DFT results

the gas-phase dissociative ionization e⁻ + MoCp2(OMe)2 → MoCp(OMe)2⁺ + Cp + 2 e⁻ was studied in r2SCAN-D4//ωB97X-D3(BJ) (remark: not checked against measurements), where its 0 K thermochemical threshold energy equals 7.98 eV. the gas-phase dissociative ionization e⁻ + WMe5 → WMe4 + CH3⁺ + 2 e⁻ was studied in B2GP-PLYP-D3(BJ)//ωB97X-D3(BJ) (remark: not checked against measurements), where its 0 K thermochemical threshold energy equals 11.54 eV. the gas-phase dissociative electron attachment e⁻ + SiH3Br → SiH3 + Br⁻ was studied in ωB97M-V//ωB97X-D3(BJ) (remark: not checked against measurements), where its 0 K thermochemical threshold energy equals 0.67 eV. Within B2GP-PLYP-D3(BJ)//ωB97X-D3(BJ), the gas-phase dissociative electron attachment e⁻ + ReO2(OH) → ReO2⁻ + OH (remark: not checked against measurements) is found to have a 0 K thermochemical threshold energy of 2.91 eV.